DFT results

According to DFT (r2SCAN), the (011) surface of Ca(N3)2 (Fddd) has an ionization potential of 6.6 eV.
At the DFT (r2SCAN) level, Zr5Os(001) surface (C2/m, #12) shows a work function of 3.6 eV.
At the hybrid DFT (HSE06) level, KAgZnTe2 (I-4m2, #119) shows a calculated E_gap of 1.5 eV.
According to DFT (r2SCAN), ScCo3C (Pm-3m, #221) has a G of 92 GPa and a Young's modulus of 236 GPa.
At the DFT (r2SCAN) level, Na4PbO4 (Cmcm, #63) shows a bulk modulus B of 56 GPa.
At the DFT (PBEsol) level, Ba2NiSi3 (P-62m, #189) shows a resistivity ρ at 300 K of 63 μΩ-cm.
At the r2SCAN+rVV10 level, Cu4TiTe4 (I-42m, #121) shows a G of 29 GPa and a Young's modulus of 75 GPa.
According to DFT (r2SCAN), BiMoO4 (Pna21, #33) (remark: the magnetic order is undecided) has a net magnetic moment μ of 0.2 μ_B/atom.
According to DFT (r2SCAN), LaSnSbO6 (P312) has a LTC in the direction of easiest heat flow at room temperature from the phonon Boltzmann equation at the r2SCAN level of 9.42 W m-1 K-1.
At the DFT (r2SCAN) level, Mg2ZnN2 (I4/mmm) shows a G of 31 GPa and a Young's modulus of 84 GPa.
At the DFT (r2SCAN) level, HfTaRe(103) surface (Imma, #74) shows a surface energy of 3.0 J m⁻².
At the hybrid DFT (HSE06) level, Cd2SnGeP4 (I-4, #82) shows a volume per atom of 24 A^3/atom.
According to DFT (PBEsol), SrAlSi (P-6m2, #187) has an E_form of -0.4 eV atom⁻¹.
According to r2SCAN, from the optical spectrum, ZnAl5O8 (F-43m, #216) has a free-carrier plasma energy of 3.05 eV.
At the hybrid DFT (HSE06) level, Gd5Ru2O12 (C2/m, #12) shows a calculated E_gap of 2.1 eV.
At the r2SCAN+rVV10 level, BiSb7Te12 (C2/m, #12) shows a G of 20 GPa and a Young's modulus of 49 GPa.